Task: estimate the harmonic transition-state theory on optB88-vdW//rev-vdW-DF2 result for the reaction Ru(EtCp)(dmpd)* → Ru(dmpd)* + (EtCp)* on Ru(0001) precovered with 5.0 H per nm² (1.59 nm² cell, dmpd: 2,4-dimethylpentadienyl) (remark: the same calculation in rev-vdW-DF2 missed its lab check on clean surfaces' barriers; the search may have missed a lower arrangement of the layer; any barrier to entering the layer is left out; DFT didn't follow the whole path; the saddle is mainly another motion than the bond's breaking; may be too fast, as any rise to the separated fragments isn't counted).
Answer: log10(sr) at 300 °C, with sr the reactive sticking coefficient without blocking by the layer -1.2

Q: What does harmonic transition-state theory on r²SCAN+rVV10//rev-vdW-DF2 give for the reaction N2H4* → 2 NH2* on Mo(110) precovered with 2.3 (Cp) per nm² (1.75 nm² cell) (remark: the same calculation in rev-vdW-DF2 missed its lab check on clean surfaces' barriers; any barrier to entering the layer is left out)?
A: The log10(sr) at 300 °C, with sr the reactive sticking coefficient without blocking by the layer is 0.0.

Task: estimate the harmonic transition-state theory on RPBE//rev-vdW-DF2 result for the reaction H2* → 2 H* on Si-terminated tetragonal MoSi2(112) precovered with 16.9 F per nm² (1.24 nm² cell) (remark: the barrier may be too high, as the path starts above the reactants' lowest state; the surface itself rearranges; the layer rearranges into a higher form than its reference, and a lower one may exist; may include a further rebuilding of the surface; the saddle is mainly another motion than the bond's breaking).
Answer: log10(sr) at 300 °C, with sr the reactive sticking coefficient without blocking by the layer -15.0

Task: estimate the harmonic transition-state theory on RPBE//rev-vdW-DF2 result for the reaction Cu(acac)2* → Cu(acac)* + acac* on Al-terminated θ-CuAl2(001) precovered with 21.9 Cu per nm² (1.83 nm² cell, acac: acetylacetonate) (remark: the barrier may be far too high, as the path may not begin at the reactant's lowest pose; the surface itself rearranges; counts from the reactant's rearranged layer; the layer is metastable; may be too fast, as any rise to the separated fragments isn't counted).
Answer: log10 of the reactive sticking probability at 300 °C 0.0

Task: estimate the harmonic transition-state theory on optB88-vdW//rev-vdW-DF2 result for the reaction Ir(acac)3* → Ir(CH3C(O)CC(CH3)O)(acac)2* + H* on Ir(111) precovered with 1.2 acac per nm² (1.61 nm² cell, acac: acetylacetonate) (remark: the same calculation in rev-vdW-DF2 missed its lab check on clean surfaces' barriers; any barrier to entering the layer is left out; may be too fast, as any rise to the separated fragments isn't counted).
Answer: log10(sr) at 300 °C, with sr the reactive sticking coefficient without blocking by the layer 0.0

Q: What does harmonic transition-state theory on RPBE//rev-vdW-DF2 give for splitting of RhH(PF3)4* into RhH(PF3)3* and PF3* on the (111) face of rhodium with preadsorbed phosphorus at 5.1 × 10¹⁴ cm⁻² (1.57 nm² cell)?
A: The log10 of the reactive sticking probability at 300 °C is -17.9.

Q: What does harmonic transition-state theory on optB88-vdW//rev-vdW-DF2 give for the decomposition of AlH(CH3)2* to AlH(CH3)* + CH3* on the (111) face of Al3Sc terminated by both aluminum and scandium and carrying 16.4 Al adatoms per square nanometer (1.16 nm² cell) (remark: the same calculation in rev-vdW-DF2 missed its lab check on clean surfaces' barriers; the surface itself rearranges; counts from the reactant's rearranged layer)?
A: The log10 of the reactive sticking probability at 300 °C is 0.0.

Task: estimate the harmonic transition-state theory on optB88-vdW//rev-vdW-DF2 result for C2H2* → 2 CH* on Si/Ti-terminated Ti5Si3(0001) (remark: the same calculation in rev-vdW-DF2 missed its lab check on barriers; the saddle has no imaginary mode on a rigid slab; the program warned about an electronic state; the barrier may be too low, as DFT didn't follow the whole path).
Answer: log10 of the reactive sticking probability at 300 °C 0.0

Task: estimate the harmonic transition-state theory on rev-vdW-DF2 result for the TiSi2(111) surface reaction SiH2Cl2* → SiHCl2* + H* (C54 structure, Si-terminated slab, 8.8 at./nm² of preadsorbed Br) (1.36 nm² cell) (remark: this method missed its lab check on clean surfaces' barriers; the layer has a lower arrangement that the search missed; the surface itself rearranges; counts from the reactant's rearranged layer; the top may be too high, as its layer is in a higher form than the reactant's; the search may have missed a lower arrangement of the layer; may include a further rebuilding of the surface; the layer is metastable).
Answer: log10(sr) at 300 °C, with sr the reactive sticking coefficient without blocking by the layer -16.8

Task: estimate the harmonic transition-state theory on rev-vdW-DF2 result for the reaction AlH2(acac)* → AlH(acac)* + H* on Al/Ir-terminated IrAl(110) (acac: acetylacetonate) (remark: this method missed its lab check on barriers).
Answer: log10 of the reactive sticking probability at 300 °C 0.0

Q: What does harmonic transition-state theory on rev-vdW-DF2 give for the reaction iPr-dad* → CH3CH(CH3)NCHCHNC(CH3)CH3* + H* on Ni/Si-terminated NiSi(111) (iPr-dad: 1,4-diisopropyl-1,4-diazabutadiene) (remark: this method missed its lab check on barriers)?
A: The log10 of the reactive sticking probability at 300 °C is 0.0.